Computed values

BaPd2P2 [P4/mmm, no. 123] (under an applied pressure of 2 GPa) was studied in DFT (PBE), where its electronic density of states near the Fermi level (within about 0.2 eV) equals 0.287 states/eV per atom.